[r2SCAN+rVV10 with HSE06 band edges] cubic ZrO2(110) deposited on cubic CdSe(110): valence offset (film less substrate) = -2.06 eV, conduction offset (film less substrate) = 1.54 eV
[r2SCAN+rVV10] AlF3(01−12) (rhombohedral trifluoride type) with a Cd(0001) overlayer (remark: this method failed a lab check: a work of adhesion's change between two substrates): work of separation = 0.27 J/m², work of adhesion (at most twice the metal's surface energy) = 0.27 J/m², contact angle = 114 degrees
[HSE06] Si→N substitution at the NiSi(101)/Si(111) junction interface, sheet concentration of 1.95×10¹⁴ atoms/cm² (remark: another sort of site lies lower; an idealized interface; the same calculation in r2SCAN failed its lab check): energy relative to the main interface site (in place of Si, in the interior of Si) = 2.33 eV, energy relative to the main interface site (in place of Si, in the first atomic layer of NiSi) = 0.00 eV, energy relative to the main interface site (in place of Si, in the interior of NiSi) = 4.41 eV
[r2SCAN+rVV10 with HSE06 band edges] SrGeO3(10-1) deposited on Ta2O5(111): valence offset (film less substrate) = -0.60 eV, conduction offset (film less substrate) = -0.02 eV
[r2SCAN+rVV10 with HSE06 band edges] Ru4Si3(001) contact on CeO2(110) (remark: this method failed a lab check: a barrier's change between two metals on one substrate): electron barrier = 0.75 eV, hole barrier = 2.73 eV
[r2SCAN+rVV10 with HSE06 band edges] Pb(111) on ZrO2(100) (polar orthorhombic hafnia structure): electron barrier = 1.23 eV
[r2SCAN] ZrSi2 on Si(001), with segregated As: interface energy = 0.87 J/m²
[r2SCAN] NbCr2 on AlN(0001): interface energy = 2.67 J/m²
[r2SCAN+rVV10] Rh2O3(100) covered by BiO2(100): work of separation = 1.32 J/m², shortest distance across = 2.15 Å, interface dipole = -0.99 eV
[r2SCAN+rVV10 with HSE06 band edges] Pnma NiSi(001) on I4/mmm Sr2ZnN2(001) (remark: this method failed a lab check: a barrier's change between two metals on one substrate): electron barrier = 0.64 eV, hole barrier = 0.98 eV
[r2SCAN+rVV10 with HSE06 band edges] 1L-WS2 on a Sb(0001) electrode (remark: this method failed a lab check: a barrier's change between two contacts, against spectra): electron barrier = 0.371 eV, hole barrier = 1.696 eV
[r2SCAN] TaPt3/β-Ga2O3(100) contact: interface energy = 1.72 J/m²
[HSE06] substitutional Bi impurity (Ge or Si site) at the SiO2/Si0.5Ge0.5(001) interface, sheet concentration of 1.62×10¹⁴ atoms/cm² (remark: energies inside the insulator are largely the cost of charging the slab; an idealized interface; this method failed its lab check): energy relative to the main interface site (in place of Ge, in the interior of Si0.5Ge0.5) = 0.00 eV, energy relative to the main interface site (in place of Si, in the third atomic layer of Si0.5Ge0.5) = 0.08 eV, energy relative to the main interface site (in place of Ge, in the third atomic layer of Si0.5Ge0.5) = 0.00 eV
[r2SCAN+rVV10] Pm-3m PdCu3(100) on P-3m1 HfS2(0001) (remark: this method failed a lab check: work of separation): work of separation = 1.17 J/m²
[r2SCAN+rVV10 with HSE06 band edges] I41/a BaAu2O4(112) on Fm-3m CaF2(110): valence offset (film less substrate) = 2.73 eV, conduction offset (film less substrate) = -3.76 eV
[r2SCAN+rVV10] NiAl(110) covered by Nb2B3(010): work of separation = 3.65 J/m², shortest distance across = 2.20 Å, contact potential = -0.71 eV